Calculated properties

| Compound | Space group | Case | Theory | Result |
|---|---|---|---|---|
| La3GeS2 | #71 | (001) facet, 12.5 Å film | PBEsol | surface formation energy 0.92 J/m² |
| Pt2Cu5Ge | Pbam | neutral Cu-on-Ge antisite, 32-atom cell, from the pure elements | PET-MAD-S 1.6 (machine-learned potential) | formation enthalpy -0.07 eV |
| Ag5Cu | #164 | - | LDA (VWN) | density of states within about 0.2 eV of the Fermi energy 0.275 states/eV per atom |
| Cd3Zn3Te4Se2 | #8 | - | Stillinger-Weber (force field) | bulk modulus 56 GPa |